DFT results

AmNaFr2Cl6 in Fm-3m | r2SCAN+rVV10 | field gradient Vzz (Fr): -0.55 ×10²¹ V/m² | field gradient's asymmetry (Fr): 0.00 | field gradient Vzz (Na): -0.026 ×10²¹ V/m² | field gradient's asymmetry (Na): 0.00 | quadrupole coupling size (Na): 0.066 MHz | highest NQR line (Na): 0.033 MHz
ZnNi16Ca2 in R3m | DFT-r2SCAN | volume: 12.4 Å³/atom
PtLa4PSe2 in P2/m | r2SCAN+rVV10 | formation energy: -1.88 eV/atom
C18H10Br2N2O2S in C2/c | r2SCAN+rVV10 | field gradient Vzz (O): 12.0 ×10²¹ V/m² | field gradient's asymmetry (O): 0.17 | quadrupole coupling size (O): 7.44 MHz | highest NQR line (O): 2.22 MHz | field gradient Vzz (N): -10.1 ×10²¹ V/m² | field gradient's asymmetry (N): 0.38
ZnYLa2Te5 in Cmc21 | r2SCAN+rVV10 | mean Bader charge (La): 1.66 e | mean Bader charge (Y): 1.78 e | mean Bader charge (Zn): 0.46 e | mean Bader charge (Te): -1.11 e
BeLuRbF6 in P21/m | r2SCAN shifted to the HSE06 gap | refractive index at long wavelengths: 1.46 | electronic permittivity: 2.14 | refractive index at 589 nm: 1.47 | birefringence at long wavelengths: 0.012 | birefringence at 589 nm: 0.012 | Abbe number: 120
InCoF6 in P-1 | r2SCAN+U | elastic constant (C44): 50.3 GPa | elastic constant (C55): 49.8 GPa | elastic constant (C66): 34.3 GPa | elastic constant (C14): -22.3 GPa | elastic constant (C15): -7.6 GPa | elastic constant (C16): 0.6 GPa
Sn2Pd3Mg2 in R3m | DFT-r2SCAN | unscreened plasma energy of free electrons: 5.90 eV | least unscreened plasma energy over polarisations: 5.32 eV | lowest plasmon: 2.53 eV | width of clear window above plasmon: 0.00 eV | plasmonic quality −ε1/ε2 at 633 nm: 1.7 | sunlight absorbed by an opaque piece: 32 %
Ni2AgRb3F9 in C2/m | r2SCAN+U shifted to the HSE06 gap | refractive index at long wavelengths: 1.75 | electronic permittivity: 3.06 | refractive index at 589 nm: 2.04 | birefringence at long wavelengths: 0.219 | birefringence at 589 nm: 0.462 | onset of direct absorption at 1 per μm: 1.96 eV
Ti2PaNa3S6 in C2/m | DFT-r2SCAN | electron mass (along b): 3.8 m_e | electron mass (at 12° from a): 4.7 m_e | electron mass (at 12° from the normal to the ab plane): 14 m_e
MnSr2SbSe5 in Cmc21 | r2SCAN+rVV10 | volume: 26.6 Å³/atom
ScNi6Al6 in Immm | DFT-r2SCAN (remark: metallic, and in good metals electrons carry most of the heat) | bulk over shear modulus: 1.75 | longitudinal sound speed: 7.09 km/s | transverse sound speed: 4.04 km/s | mean sound speed: 4.49 km/s | Debye temperature: 569 K | minimum lattice thermal conductivity: 1.5 W/(m K)